Computed values

With r²SCAN+rVV10, we obtain for the short-circuited Mo(110)/Pca2_1-Hf₀.₅Zr₀.₅O₂(001)/Mo(110) heterostructure (8 cation planes thick, ordered alloy, bcc Mo strained to fit the film, abrupt single-domain model, polarization counted from cubic fluorite, polarized from bottom to top, with one O moved from the film's outermost layer into the electrode at the bottom interface, one per 79 Å², neutral cell) (remark: not checked against measurements; the moved atom left the layer that it was put in) a relaxed vacancy–Zr nearest-neighbor distance of 2.28 Å, a relaxed vacancy–O nearest-neighbor distance of 2.48 Å, a relaxed vacancy–Mo nearest-neighbor distance of 1.95 Å, a relaxed vacancy–Hf nearest-neighbor distance of 2.20 Å, a distance from the moved O to the nearest O (after relaxation) of 2.45 Å and a distance from the moved O to the nearest Mo (after relaxation) of 1.99 Å.
Calculations on a shorted capacitor of polar (Pca21) Hf0.5Zr0.5O2 (001) between Rh(110) electrodes (8 cation planes thick, ordered alloy, fcc Rh strained to fit the film, abrupt single-domain model, polarization counted from cubic fluorite, polarized from bottom to top, with one O moved from the film's outermost layer into the electrode at the top interface, one per 79 Å², neutral cell) with r²SCAN+rVV10 (remark: not checked against measurements) yield a relaxed vacancy–Zr nearest-neighbor distance of 1.72 Å, a relaxed vacancy–Rh nearest-neighbor distance of 2.10 Å, a relaxed vacancy–O nearest-neighbor distance of 1.98 Å, a relaxed vacancy–Hf nearest-neighbor distance of 2.09 Å and a distance from the moved O to the nearest Rh (after relaxation) of 1.94 Å.